Simulation summary

According to harmonic phonons (r²SCAN, with PBEsol+U's Born charges), Li4BiFeTe2O12 [P1, no. 1] has a zero-point energy (r2SCAN) of 70.6 meV/atom, a highest phonon frequency calculated with r2SCAN of 762 cm-1, a min. cell-doubling phonon freq. (r2SCAN, imaginary as negative) of 60 cm-1, an upper bound over lower bound of the lowest forbidden phonon frequency range (DFT-r2SCAN, 1 if there is none) of 1.05 and a C_V per unit volume at 298 K (r²SCAN, harmonic) of 2.967 MJ/(m³·K).
According to harmonic phonons (r²SCAN, with PBEsol+U's Born charges), Mn3O5(OH) [Cm, no. 8] has a zero-point energy (r2SCAN) of 100.9 meV/atom, a highest phonon frequency calculated with r2SCAN of 3576 cm-1, a min. cell-doubling phonon freq. (r2SCAN, imaginary as negative) of 64 cm-1, an upper bound over lower bound of the lowest forbidden phonon frequency range (DFT-r2SCAN, 1 if there is none) of 3.92 and a C_V per unit volume at 298 K (r²SCAN, harmonic) of 3.016 MJ/(m³·K).
At the harmonic phonons (r²SCAN, with PBEsol+U's Born charges) level, Tl3MnO4 [P63, no. 173] shows a zero-point energy (r2SCAN) of 46.1 meV/atom, a highest phonon frequency calculated with r2SCAN of 802 cm-1, a min. cell-doubling phonon freq. (r2SCAN, imaginary as negative) of 13 cm-1, an upper bound over lower bound of the lowest forbidden phonon frequency range (DFT-r2SCAN, 1 if there is none) of 1.14, a square root of the one-axis MSD of thallium atoms at 0 K calculated with the r²SCAN functional of 0.0456 Å and a thallium phonon band centre ω_av (r2SCAN) of 53 cm-1.
At the harmonic phonons (r²SCAN, with PBEsol+U's Born charges) level, NiCrO4 [Cmcm, no. 63] shows a zero-point energy (r2SCAN) of 77.8 meV/atom, a highest phonon frequency calculated with r2SCAN of 1006 cm-1, a min. cell-doubling phonon freq. (r2SCAN, imaginary as negative) of 99 cm-1, an upper bound over lower bound of the lowest forbidden phonon frequency range (DFT-r2SCAN, 1 if there is none) of 1.63 and a C_V per unit volume at 298 K (r²SCAN, harmonic) of 2.618 MJ/(m³·K).
According to harmonic phonons (r²SCAN, with PBEsol+U's Born charges), CuSeO4 [Pnma, no. 62] has a zero-point energy (r2SCAN) of 71.9 meV/atom, a highest phonon frequency calculated with r2SCAN of 951 cm-1, a min. cell-doubling phonon freq. (r2SCAN, imaginary as negative) of 45 cm-1, an upper bound over lower bound of the lowest forbidden phonon frequency range (DFT-r2SCAN, 1 if there is none) of 1.26 and a C_V per unit volume at 298 K (r²SCAN, harmonic) of 2.458 MJ/(m³·K).
At the harmonic phonons (r²SCAN, with PBEsol+U's Born charges) level, triclinic CuWO4 [P-1, no. 2] shows a zero-point energy (r2SCAN) of 71.3 meV/atom, a highest phonon frequency calculated with r2SCAN of 939 cm-1, a min. cell-doubling phonon freq. (r2SCAN, imaginary as negative) of 59 cm-1, an upper bound over lower bound of the lowest forbidden phonon frequency range (DFT-r2SCAN, 1 if there is none) of 1.02 and a C_V per unit volume at 298 K (r²SCAN, harmonic) of 2.75 MJ/(m³·K).